Simulation summary

Q: What does r2SCAN on r2SCAN+rVV10 geometries give for the reaction Mg-O + H2O → Mg-OH + H-O of one molecule with one Mg-O bond in MgSiO<sub>3</sub> (amorphous) (mean of representative bonds, n = 2) (remark: barely checked against measurements; a learned potential made the glass; probably about 0.2 eV too low, to judge by coupled cluster on molecules; the search is unsure in glasses with a metal; many such bonds gave no path; the molecule may have easier ways to react; at some sites the attacked bond doesn't fully break; at some sites the product is barely a minimum)?
A: The E<sub>TS</sub> (vs. free gas + empty glass) is 0.90 eV.

Task: estimate the DFT (r2SCAN) result for mode I cleavage on (210) in intermetallic RuAl in Pm-3m, no. 221 (interlayer spacing 0.67 Å at the cut, Ru termination on one face and Al on the other).
Answer: broken-bond density 70.5 per nm² and longitudinal elastic constant normal to the plane 371 GPa

Task: estimate the DFT (r2SCAN) result for the Pt<sub>i</sub> defect in 3C-SiC (ground-state configuration along the migration path) (remark: not checked against measurements).
Answer: P<sub>min</sub> (q = 0), lowest principal value of the elastic dipole tensor P<sub>ij</sub> (P > 0 for expansion) 19.8 eV, second-largest principal component of the elastic dipole tensor for charge state 0 (positive if the defect expands the lattice) 26.7 eV and P<sub>1</sub> in the 0 charge state (elastic dipole principal values ordered P<sub>1</sub> ≥ P<sub>2</sub> ≥ P<sub>3</sub>, positive for dilatation of the crystal) 45.4 eV

Q: What does scalar-relativistic Hartree-Fock give for a single gas-phase pair of neutral C and Rh atoms (lowest electronic state found, relative to the separated-atom limit) (remark: not checked against measurements)?
A: The interaction energy ΔE<sub>int</sub> at 1 Å is 27.72 eV, the interaction energy ΔE<sub>int</sub> at 1.1 Å is 13.92 eV, the interaction energy ΔE<sub>int</sub> at 1.2 Å is 6.305 eV, the interaction energy ΔE<sub>int</sub> at 1.3 Å is 2.258 eV and the interaction energy ΔE<sub>int</sub> at 1.4 Å is 0.333 eV.

Q: What does hybrid DFT (HSE06) give for the Fe<sub>Sn</sub> defect in tetragonal rutile SnO<sub>2</sub> (charge +1, spin 3/2, about D2h symmetry, nucleus: Sn with 6 O at 2.04 to 2.12 Å, 3.17 Å from the atom with the most spin, mean of 2 alike) (remark: the ground state is unsure)?
A: The integrated spin magnetization in the atom's Voronoi volume is 0.008 electrons, the s-projected spin magnetization within the atom's PAW sphere is 0.006 electrons and the PAW-sphere p spin population of the atom is 0.006 electrons.

Task: estimate the ωB97M-V//ωB97X-D3(BJ) result for the product complex of the gas-phase reaction Al(CH3CH(CH3)O)(CH3)2 + Si(OH)(OSiH3)3 → Al(CH3CH(CH3)O)(CH3)(OH) + Si(CH3)(OSiH3)3 (singlet; second reactant: a molecular model of a lone silanol; surface modeled: silica) (remark: not checked against measurements).
Answer: enthalpy change from the free reactants at 298 K -135.3 kJ mol⁻¹

Q: What does ωB97M-V/SMD//B3LYP-D4 give for the fourth transition state in the aqueous cleavage of the Hf-O bond of Hf(OH)3-OZr(OH)3 (a cluster model of doped or mixed HfO2) by H2O2 (keeping its O-O bond) (3 further explicit waters, etchant at 1 mol/L, a path on which the metal first binds the new group; at this point: 2 H transfers)?
A: The WBI(Hf–O_leaving) is 0.27, the IAO atomic charge at the Hf centre is 1.67 e and the leaving O atom charge (IAO) is -0.76 e.

Task: estimate the RPBE ΔSCF on r2SCAN+rVV10 geometries result for a surface Cu atom (bonded to 9 Cu, and to O of the adsorbate; 0.1 Å above the adsorbate-free surface's top heavy atom; one of 2 alike) beside intact adsorbed Si(nPr)(OMe)3 on clean (111) surface of copper (adsorption density 0.67 nm⁻²) (remark: its lab check passed, but had no case like this).
Answer: Cu 2p3/2 core-electron binding energy (CEBE) from E<sub>F</sub> on a scale anchored to one measured line 932.47 eV and E<sub>B</sub>(Cu 2p3/2) − E<sub>B</sub>(substrate Cu 2p3/2) -0.34 eV

Q: What does DFT (r2SCAN) give for a v<sub>Si</sub>-v<sub>Si</sub> pair in zinc-blende SiGe (ordered compound, not a random alloy, M<sub>tot</sub>(q = +1) = 1 μB, M<sub>tot</sub>(q = 0) = 0 μB) (remark: the same atoms are lower as another defect; it has rearranged away from the named sites; the spin is unsure; may be a broken-symmetry spin state; one charge would lose its carrier to a band)?
A: The configuration-coordinate difference ΔQ between the q = +1 and q = 0 equilibrium geometries is 1.58 amu^½ Å and the peak atomic displacement for the +1/0 charge-state pair is 0.10 Å.

Task: estimate the optB88-vdW on rev-vdW-DF2 geometries result for an ordered monolayer of the thiol C6H5F9S (R-SH → RS* + H*, R = 1H,1H,2H,2H-perfluorohexyl, H* on a surface anion) on bare Cu2O(111) (remark: not checked against measurements; a non-stoichiometric surface may be more stable; a small difference, which magnifies errors; at one density or more, includes a rearrangement of the surface).
Answer: ΔE<sub>rxn</sub> per additional molecule for a coverage change from 1.61 to 2.15 nm⁻² (exothermic if negative) -2.5 eV and ΔE<sub>rxn</sub> per additional molecule for a coverage change from 2.15 to 3.23 nm⁻² (exothermic if negative) -2.0 eV

Task: estimate the ωB97M-V//PBE0-D3(BJ) in PySCF result for the gas-phase reaction CH4 → CH3 + H.
Answer: bond strength as the dissociation enthalpy at T = 298 K 439.0 kJ mol⁻¹

Q: What does rev-vdW-DF2 give for substitutional Mo at a site 2.3 Å below the Ru(10-11) surface (remark: this method missed its lab check on pure metals)?
A: The substitutional formation energy E<sub>form</sub> (Mo supplied by solid molybdenum, Ru removed to solid ruthenium) is -0.53 eV and the segregation energy relative to the equivalent site 4.4 Å below the surface (negative if this site is favored) is -0.24 eV.

Task: estimate the CCSD(T)//ωB97X-D3(BJ) result for the NH<sub>2</sub>⁺ + BCl(NH<sub>2</sub>) + 2e⁻ fragmentation channel of gas-phase BCl(NH<sub>2</sub>)<sub>2</sub> under electron impact (remark: not checked against measurements).
Answer: thermochemical threshold at 0 K 16.60 eV

Task: estimate the r2SCAN+rVV10 result for ZrO<sub>2</sub> in the polar orthorhombic (Pca2₁) phase with anion-site N (3.12%) and compensating vacancies on 1.56% of the O sites ((111) film, ε<sub>biaxial</sub> = -2%, Zr<sub>32</sub>O<sub>61</sub>N<sub>2</sub> per cell, monodomain, long axis ∥ x_1, P (vs. fluorite) along +x_3) (remark: not checked against measurements).
Answer: e33 piezoelectric coefficient -1.67 C/m², e31 piezoelectric coefficient -0.78 C/m², e32 piezoelectric coefficient -1.78 C/m², e15 piezoelectric coefficient -0.07 C/m² and e24 piezoelectric coefficient 0.75 C/m²

Task: estimate the PBEsol + Boltzmann transport result for Al-terminated θ-CuAl2(100) with one adsorbed O atom per cell (cut with its top layer 1.09 Å above the next (Al) layer, 115 Å² surface cell) (remark: the same calculation in r2SCAN missed its lab check on pure metals; the bare face reconstructs in this cell; includes a change of the whole surface's reconstruction).
Answer: surface diffuseness 1 − p (0 = fully specular) 0.632, (ρ<sub>film</sub> − ρ<sub>0</sub>)·t/2 for a thick film with two identical surfaces, averaged over current directions 8.93 μΩ cm nm, (ρ − ρ<sub>bulk</sub>)·d per surface of a thick film, current parallel to [001] 7.38 μΩ cm nm, (ρ − ρ<sub>bulk</sub>)·d per surface of a thick film, current parallel to [010] 10.46 μΩ cm nm, diffuse electron scattering cross section per defect 19.2 Å² and Δ(ρt) relative to the clean surface, per defect per nm² 2.72 μΩ cm nm

Q: What does optB88-vdW//r2SCAN+rVV10 give for the reaction Mo(NMe2)3* + H2 → MoH(NMe2)2* + HNMe2 on a-Al<sub>2</sub>O<sub>3</sub> (7.2 OH/nm²) after the reaction O-H* + Mo(NMe2)4 → O-Mo(NMe2)3* + HNMe2 (simulation cell cross-section 1.11 nm²) (remark: not checked against measurements; a spin crossing wasn't calculated; a structure isn't fully relaxed; one patch of a glass that a learned potential made; the path was followed in a higher electronic state; the precursor's own reaction is doubtful; the slab has a lower form)?
A: The ΔE‡ relative to the separated reactants is 0.63 eV and the largest barrier from a minimum on the path itself is 0.76 eV.